First-principles data

Compound	Symmetry	Case	Method	Remark	Result
Cd3O10S3	P2_1	-	PBEsol	-	volume 13.4 Å³ per atom
Ba2O6PbRu	C2/m	-	PBE	-	net moment 0.17 μB per atom
CsF4LiZn	P4/mmm	at 6 gigapascals	PBE+D3	-	mean electron mass 0.53 electron masses
AsFPt	-	ultrathin sheet	LDA	-	lowest optical phonon at the zone centre (negative if imaginary) 184.1 cm⁻¹
GeSe8Si2Zr	I-4	-	MACE-MPA-0 (machine-learned potential)	without LO-TO splitting	top optical phonon 279 cm⁻¹
Cr2MnNi2Pt3	Cmmm	-	PET-OMat-S (machine-learned potential)	not the ground state	bulk modulus 153 GPa
Pd5Sr	P6/mmm	-	r²SCAN	-	density of states within about 0.2 eV of the Fermi level 0.814 states/eV per atom
Cs2Pd3Se4	Fddd	-	AM05	doubtful: it includes the strain energy of another functional's geometry	energy of formation -0.79 eV per atom